First-principles data

r²SCAN run on Sn2Hf2S5Se2Te in P1 (remark: doubtful: it includes the strain energy of another functional's geometry) finished: enthalpy of mixing ΔH_mix from the Cm end members Sn4S5Se2Te and Hf4S5Se2Te = 48.06 meV per atom